Calculated properties

diamond cubic Si, pair made of bismuth at a substitutional site and boron at a substitutional site (Bi_Si–B_Si) by HSE06 → E_b for p-type limit, E_F = E_v (positive if bound) 0.60 eV, E_b for E_F = E_v + E_g/2 (positive if bound) 0.60 eV, E_b for n-type limit, E_F = E_c (positive if bound) 0.56 eV, E_b for neutral defects (positive if bound) 1.70 eV
tetragonal perovskite SrRuO3 (No. 140), Co at infinite dilution by r²SCAN (remark: it replaces Ru; with a chemical potential of -1.12 eV for the replaced atom) → enthalpy of dissolution of the solute from its elemental form -1.93 eV
ZnSnSbP (Cc), (110) surface, ending in half a plane of Sb over Zn, from the bulk band edges by r²SCAN+rVV10 → conduction band minimum below the vacuum level 4.01 eV
RbSmMo2O8 (Pbcn), Sm vacancy by r²SCAN with HSE06 band edges (remark: further charges may be stable) → emission FWHM at 300 K for electron capture in charge state -2 0.76 eV
SrCaCoF7 (No. 62), (010) slab, outermost layer F, subsurface F and SrCaCoF3 by r²SCAN+U → averaged surface energy E_surf 0.40 J m-2, filled surface-state position with respect to the VB maximum 0.55 eV, mean direction-averaged surface stress (tensile positive) 0.7 N/m
Lu0.75Bi0.25VO4 (No. 141), substitutionally disordered alloy by r²SCAN → formation energy -2.96 eV atom⁻¹
wurtzite GaN, pair made of sulfur incorporated on the nitrogen sublattice and indium incorporated on the gallium sublattice (S_N–In_Ga) by HSE06 → μ_spin(q = +1) 0 Bohr magnetons
Cu2(OH)3Cl (P21/m), (001) surface, ending in Cl over H, from the bulk band edges by HSE06 → conduction band minimum below the vacuum level 3.32 eV
Pd5SnP (P4/mmm), neutral Sn vacancy, Sn-rich by r²SCAN → defect formation enthalpy ΔH_f 1.89 eV
Ra2SrSe3 (No. 164), potassium incorporated on the radium sublattice (K_Ra) by r²SCAN+rVV10 with HSE06 band edges (remark: further charges may be stable) → number of unpaired electrons (q = 0) 1, number of unpaired electrons (q = -1) 0.00
vacancy-ordered double perovskite Cs2TeCl6, (331) slab, outermost layer 2 Cl (out of CsCl3), subsurface CsCl (out of CsCl3) and Te by r²SCAN+rVV10 → filled surface-state position with respect to the VB maximum 0.11 eV, average surface stress (f_xx + f_yy)/2 (positive in tension) 0.0 N/m
Zr2SeS3 (No. 12), fluorine incorporated on the selenium sublattice (F_Se) by HSE06 → E(+1/0) - E_VBM 1.33 eV, donor ionization energy (+1/0) 0.01 eV
LaScF6 (Fm-3m), (110) surface, ending in 2 F over LaScF2, from the bulk band edges by HSE06 → conduction band minimum below the vacuum level 2.04 eV
fergusonite YNbO4 (C2/c), Nb on Y's site by DD-RSH-CAM → E(+2/+1) - E_VBM 3.53 eV, E_CBM - E(+2/+1) 2.86 eV, E(+1/0) - E_VBM 4.70 eV, donor ionization energy (+1/0) 1.69 eV, acceptor ionization energy (0/−1) 5.08 eV, E_CBM - E(0/−1) 1.32 eV
In3Se4 (No. 166), neutral indium monovacancy (V_In), Wyckoff position 3a at (0, 0, 0), In-rich limit by r²SCAN+rVV10 → defect formation enthalpy ΔH_f 0.37 eV
Ti2FeNiSb2 (R3m), (0001) surface, ending in Sb over Ni, from the bulk band edges by HSE06 → VBM depth below vacuum 5.42 eV
Ba2AlNbO6 (Fm-3m), interstitial H, in the growth that favours it most by r²SCAN with HSE06 band edges (remark: further charges may be stable) → charge-state +1 formation energy (E_F at the VB maximum) -1.23 eV, charge-state 0 formation energy (E_F at the VB maximum) 2.44 eV, charge-state -1 formation energy (E_F at the VB maximum) 7.40 eV
Zn(N3)2 (No. 14), (011) slab, outermost layer N (out of 3 N), subsurface N, N, 2 N (out of 3 N) and N, from the bulk band edges by r²SCAN+rVV10 → VBM depth below vacuum 7.41 eV
RbNaS (No. 129), (001) slab, outermost layer Rb, subsurface S by r²SCAN+rVV10 → average surface stress (f_xx + f_yy)/2 (positive in tension) 0.5 N/m
beta-WO3 (No. 60), fluorine incorporated on the oxygen sublattice (F_O), Wyckoff 8d, x = 0.22, y = 0.49, z = 0.01 by r²SCAN with HSE06 band edges (remark: further charges may be stable) → E(+1/0) - E_VBM 2.88 eV, donor ionization energy (+1/0) 0.00 eV
T-YTaO4 (No. 88), yttrium antisite on the tantalum site (Y_Ta), in the growth regime where the defect forms most readily by r²SCAN with HSE06 band edges (remark: further charges may be stable) → formation energy with the Fermi level at midgap -0.52 eV
sulvanite-type Cu3TaS4, hydrogen at an interstitial site (H_i) by r²SCAN with HSE06 band edges → E_ZPL (electron capture, initial charge +1) 1.50 eV, relaxation energy for electron capture in charge state +1 0.60 eV, vertical emission energy for radiative electron capture by the +1 state 0.90 eV, emission FWHM at 300 K for electron capture in charge state +1 0.46 eV
NbCrP (No. 62), (100) slab, outermost layer P, subsurface Cr by r²SCAN → E_surf 2.36 J m-2
Sc6MoO12 (R-3), (11-20) surface, ending in Sc over O, O, Sc and O, from the bulk band edges by HSE06 → conduction band minimum below the vacuum level 2.08 eV
KGeH3 (P21/m), Ga on Ge's site by r²SCAN with HSE06 band edges (remark: further charges may be stable) → E_ZPL (hole capture, initial charge -1) 1.85 eV, reorganization energy for hole capture by the q = -1 defect 0.88 eV, average phonon energy ⟨ħω⟩ for hole trapping at a defect of charge -1 97 meV, ΔE_b (classical, nonradiative hole capture, q = -1) 0.27 eV, peak photon energy emitted if hole capture by the -1 charge state is radiative 0.97 eV, PL FWHM (300 K, hole capture, initial charge -1) 0.71 eV
cubic AlAs, pair made of an aluminum monovacancy and tellurium incorporated on the arsenic sublattice (V_Al–Te_As) by HSE06 (remark: another spin is within 0.1 eV) → μ_spin(q = +1) 1 Bohr magnetons, μ_spin(q = 0) 2 Bohr magnetons
ScMg2Ag (No. 216), (110) slab, outermost layer ScMg2Ag, subsurface ScMg2Ag by r²SCAN → E_surf 1.05 J m-2
Sr2GeO4 (No. 70), aluminum incorporated on the germanium sublattice (Al_Ge) by r²SCAN with HSE06 band edges → E_ZPL (electron capture, initial charge 0) 3.26 eV, relaxation energy for electron capture in charge state 0 1.25 eV, average vibrational quantum for electron capture by a centre of charge 0 52 meV, lower bound to the Huang-Rhys S factor for electron capture at a centre in charge state 0 23.8, classical barrier for electron capture by multiphonon emission at a center of charge 0 0.81 eV, vertical emission energy for radiative electron capture by the 0 state 2.01 eV
MnIr0.25Pd0.75 (No. 123), substitutionally disordered alloy by r²SCAN → V/N 14.5 Å³/atom
hexagonal BN, pair made of magnesium incorporated on the boron sublattice and carbon incorporated on the nitrogen sublattice (Mg_B–C_N) by PBE0 (remark: C_N–Mg_B(-2) has rearranged away from the named sites) → E_b for (C_N-Mg_B)^-2 formed from C_N^-1 + Mg_B^-1 (positive if bound) 0.43 eV
Sr3GeO (Pnma), (110) surface, ending in half a plane of Sr4Ge2 over Sr by r²SCAN+rVV10 → Δz of surface Ge (positive away from the slab center) -0.22 angstrom
LiMgInMo3O12 (No. 2), (010) slab, outermost layer O, subsurface 2 O and Mo, from the bulk band edges by HSE06 → VBM depth below vacuum 9.64 eV